## NiSnO3 (space group R32)
HSE06 results
theoretical VBM–CBM gap: 3.04 eV

## tetragonal HgBe₄Te₅ (space group I4̄, No. 82)
G0W0 with spin-orbit coupling results
theoretical VBM–CBM gap: 2.66 eV

## Mn15FeV4N20 (space group P4/m)
HSE06 results
theoretical VBM–CBM gap: 0.00 eV

## YAlO3 (space group Pnma)
HSE06 results
theoretical VBM–CBM gap: 7.44 eV

## tetragonal Fe₄Ga₄B (space group P4/mcc, No. 124)
r2SCAN results
theoretical VBM–CBM gap: 0.00 eV

## Bi6UO12 (space group R-3)
HSE06 results
theoretical VBM–CBM gap: 3.31 eV

## triclinic Lu₁₅MgTi₇SbO₄₀ (space group P1, No. 1)
r²SCANh results
theoretical VBM–CBM gap: 4.48 eV

## rhombohedral SnGe₆ (space group R3̄, No. 148)
HSE06 results
theoretical VBM–CBM gap: 0.42 eV